Computed values

## InBiNa2Se4 (P2/m, #10), neutral Bi antisite on the Na site (site 1 of 2), 32 atoms/cell
r2SCAN+D3(BJ) results
calculated widest gap near the Fermi level: 0.865 eV

## Cd5STe4 (I-4m2, #119), neutral Te-site vacancy (site 2 of 2), 30 atoms/cell
LDA results
calculated widest gap near the Fermi level: 0.822 eV
calculated gap between filled and empty levels: 0.822 eV

## SnSiGe2 (Pm)
LC-ωPBE results
calculated widest gap near the Fermi level: 4.022 eV
calculated gap between filled and empty levels: 4.022 eV

## KCsO2 (C2/c, #15)
DSH results
calculated widest gap near the Fermi level: 5.824 eV
calculated gap between filled and empty levels: 5.824 eV

## M'-gadolinium tantalate, Nb on the Ta site, 1/4 substitution
r²SCAN results
calculated widest gap near the Fermi level: 4.037 eV
calculated gap between filled and empty levels: 4.037 eV

## K2B2ZrO6 (R-3m), Ca substituting for K, 1 in 8
HSE06 results
calculated widest gap near the Fermi level: 4.674 eV
calculated gap between filled and empty levels: 0.646 eV
net spin moment of the cell: 1 μB
largest spin moment on one atom: 0.653 μB

## Zn2MgS2Se (Cm, #8), Te on the S site (next to 1 Mg and 3 Zn), 1/12 substitution
HISS results
calculated widest gap near the Fermi level: 3.537 eV
calculated gap between filled and empty levels: 3.537 eV

## potassium uranate (I4/mmm, #139), Pu on the U site, 1/5 substitution
PBEsol results
calculated widest gap near the Fermi level: 0.595 eV
calculated gap between filled and empty levels: 0.242 eV

## Li2BaSrSb2 (P-3m1), neutral Sr-on-Ba antisite, 24-atom cell
LDA results
calculated widest gap near the Fermi level: 0.680 eV
calculated gap between filled and empty levels: 0.680 eV

## AuScBa2O6 (Fm-3m, #225), N on the O site, 1/24 substitution
HSE06 results
calculated widest gap near the Fermi level: 1.698 eV
calculated gap between filled and empty levels: 0.000 eV
net spin moment of the cell: 1 μB
largest spin moment on one atom: 0.757 μB

## MnCa3N3 (Cmcm, #63), C on the N site (5-fold site), 1/12 substitution
HSE06 results
calculated widest gap near the Fermi level: 1.577 eV
calculated gap between filled and empty levels: 1.577 eV
net spin moment of the cell: 1 μB
largest spin moment on one atom: 1.858 μB

## GaSc5N6 (C2/m, #12), neutral Sc-site vacancy (site 1 of 3), 36 atoms/cell
revPBE0 results
calculated widest gap near the Fermi level: 1.514 eV
calculated gap between filled and empty levels: 0.000 eV
net spin moment of the cell: 1 μB
largest spin moment on one atom: 0.190 μB

## Ga2InAs3 (Pmm2, #25), neutral Ga antisite on the In site, 24 atoms/cell
HSE06 results
calculated widest gap near the Fermi level: 0.834 eV
calculated gap between filled and empty levels: 0.834 eV

## TiSrF5 (C2/c, #15), Pb on the Ti site, 1/4 substitution
r2SCANh results
calculated widest gap near the Fermi level: 2.107 eV
calculated gap between filled and empty levels: 0.262 eV
net spin moment of the cell: 2 μB
largest spin moment on one atom: 0.767 μB

## Ba3OS2 (P-3m1), neutral O interstitial, 24-atom cell
HSE06 results
calculated widest gap near the Fermi level: 3.002 eV
calculated gap between filled and empty levels: 3.002 eV

## TiZnSiO5 (Cc, #9), Cd on the Zn site, 1/4 substitution
r²SCAN results
calculated widest gap near the Fermi level: 3.261 eV
calculated gap between filled and empty levels: 3.261 eV